Compound	Symmetry	System	Theory	Calculated E_gap [eV]
RbPrSe2	R-3m	+2.4% biaxial strain in the (10-10) plane, other dimensions held	PBEsol	0.00